compound & symmetry & method & result \\
\hline
Sc3ZrCo & C2/m & r²SCAN & net magnetization 0.10 μ_B/atom \\
Au3Sr4Zn & Pmm2, orthorhombic & r²SCAN & 44 component of the elastic stiffness tensor in Voigt notation 20.9 GPa; 55 component of the elastic stiffness tensor in Voigt notation 18.5 GPa; 66 component of the elastic stiffness tensor in Voigt notation 20.9 GPa \\
CoIrRbS3 & P21/m, monoclinic & r2SCAN shifted to the HSE06 gap & n (λ = 589 nm, E at 23° to a) 2.40; refractive index at 589 nm for light polarized at 37° to b 3.15; refractive index at 589 nm for light polarized at 53° to b 3.62 \\
C9H9N3O6RbS2V & P-1, triclinic & HSE & calculated Eg^dir 2.71 eV; calculated band gap with SOC 2.71 eV \\
CaLaMn2O6 & Pmn21, orthorhombic & r2SCAN+U & orbital-resolved DOS at EF for Ca 3d (eV⁻¹ per Ca atom) 0.006; orbital-resolved DOS at EF for La 5d (eV⁻¹ per La atom) 0.007; orbital-resolved DOS at EF for La 4f (eV⁻¹ per La atom) 0.003; orbital-resolved DOS at EF for Mn 3d (eV⁻¹ per Mn atom) 0.36; orbital-resolved DOS at EF for O 2p (eV⁻¹ per O atom) 0.079 \\
NbTi2 & Pmmn, orthorhombic & r²SCAN & Ti 3d orbital occupancy per atom 2.9; Ti 3d-band center vs. EF (occupied states) -1.33 eV; Nb 4d orbital occupancy per atom 4.5; Nb 4d-band center vs. EF (occupied states) -1.68 eV \\
HgZnCoF6 & P-31c & r2SCAN+U & electric field gradient Vzz at Zn 1.69 ×10²¹ V/m²; Zn quadrupolar asymmetry parameter ηQ 0.00; unsigned quadrupole coupling constant (QCC) of Zn 4.98 MHz; highest-frequency Zn NQR line 1.49 MHz; electric field gradient Vzz at Co 10.0 ×10²¹ V/m²; Co quadrupolar asymmetry parameter ηQ 0.00 \\
Al3Cu2FeSc2Zr & Amm2, orthorhombic & r²SCAN & electric field gradient Vzz at Sc -2.50 ×10²¹ V/m²; Sc quadrupolar asymmetry parameter ηQ 0.16; unsigned quadrupole coupling constant (QCC) of Sc 13.3 MHz; highest-frequency Sc NQR line 2.85 MHz; electric field gradient Vzz at Zr -2.13 ×10²¹ V/m²; Zr quadrupolar asymmetry parameter ηQ 0.84 \\
O6PtRuSr2 & C2/m, monoclinic & HSE & calculated Eg^dir 0.80 eV \\
Ca3Pd6Bi5 & Immm & r²SCAN & hyperbolic bandwidth 0.00 eV; average interband dielectric loss factor ε″ over the 800–2500 nm band 34 \\
Ag2Al7Ca2Y & R-3m, rhombohedral & r²SCAN & bare intraband plasma frequency ħω_p 4.39 eV; smallest principal Drude plasma energy ħω_p 3.44 eV; energy of the lowest plasmon mode 13.08 eV; −ε1/ε2 at 633 nm 0.04; solar absorptance αs (opaque) 38 %; visible light transmission (VLT) through a 10 nm film 18 % \\
CrGaMnTa & F-43m, cubic & r²SCAN & Ga 4s orbital occupancy per atom 1.1; Ga 4s-band center vs. EF (occupied states) -7.67 eV; Ga 4p orbital occupancy per atom 2.6; Ga 4p-band center vs. EF (occupied states) -3.48 eV \\
C2FeO6Sr & P-1, triclinic & r2SCAN+U & closest C–O contact distance 1.28 Å; closest Fe–O contact distance 2.07 Å; closest Sr–O contact distance 2.53 Å \\
Ga5I6Tl & C2/m, monoclinic & r2SCAN+rVV10 & Tl 6s orbital occupancy per atom 2.0; occupied Tl 6s band center relative to the valence band maximum -4.87 eV; Tl 6p orbital occupancy per atom 1.0; Ga 4s orbital occupancy per atom 1.9; occupied Ga 4s band center relative to the valence band maximum -4.02 eV; Ga 4p orbital occupancy per atom 1.1 \\
Sr2MgRhO6 & I4/m & r²SCAN & hull distance 0.0 meV/atom; atomization energy per atom 4.98 eV atom⁻¹; density ρ 5.45 g/cm3 \\
SSi3Te4Y8 & R-3m, rhombohedral & r2SCAN+rVV10 & DOS(EF) 0.28 per eV per atom \\